monoclinic HgPuO2(TeO3)2 (C2/m)
functional: r2SCAN+rVV10
formation energy from the elements: -1.57 eV atom⁻¹

tetragonal C20H20S4Sn (I-4)
functional: r2SCAN+rVV10
formation energy from the elements: 0.04 eV atom⁻¹

NaCa2GaCl6 (R3)
functional: r2SCAN+rVV10
formation energy from the elements: -2.24 eV atom⁻¹

monoclinic Ac2GeF8 (C2)
functional: r2SCAN
formation energy from the elements: -3.83 eV atom⁻¹

CoPd2Pt2 (I4/mmm)
functional: r2SCAN
formation energy from the elements: -0.11 eV atom⁻¹

tetragonal La-Pd-Sn compound LaPd5Sn (P4/mmm)
functional: r2SCAN
formation energy from the elements: -0.65 eV atom⁻¹

Ti3TaGe2C2 (P3m1)
functional: r2SCAN
formation energy from the elements: -0.81 eV atom⁻¹

monoclinic potassium scandium fluoride K2ScF5 (C2/m)
functional: r2SCAN
formation energy from the elements: -3.70 eV atom⁻¹

hexagonal francium yttrium sulfide FrYS2 (P63/mmc)
functional: r2SCAN+rVV10
formation energy from the elements: -2.13 eV atom⁻¹

Rb3Rh2O6 (R-3)
functional: r2SCAN
formation energy from the elements: -1.24 eV atom⁻¹

monoclinic thallium yttrium chloride Tl5YCl8 (C2)
functional: r2SCAN+rVV10
formation energy from the elements: -1.63 eV atom⁻¹

Sr5O(PO4)3 (P63/m)
functional: r2SCAN
formation energy from the elements: -3.06 eV atom⁻¹

rhombohedral bismuth indium sulfide Bi3InS6 (R3m)
functional: r2SCAN+rVV10
formation energy from the elements: -0.50 eV atom⁻¹

trigonal sodium thallium hafnium chloride NaTlHfCl6 (P-31c)
functional: r2SCAN+rVV10
formation energy from the elements: -1.98 eV atom⁻¹

scheelite RaMoO4
functional: r2SCAN
formation energy from the elements: -2.71 eV atom⁻¹

tetragonal Ti-Pt-In compound Ti2Pt2In (P4/mbm)
functional: r2SCAN
formation energy from the elements: -0.86 eV atom⁻¹